crystal & symmetry & functional & enthalpy of formation [eV atom⁻¹] \\
\hline
tetragonal InBSb$_{2}$ & P$\bar{4}$m2 & DFT-LDA & 0.4 \\
tetragonal RuNbGe$_{2}$ & I$\bar{4}$m2 & DFT (PBEsol) & -0.1 \\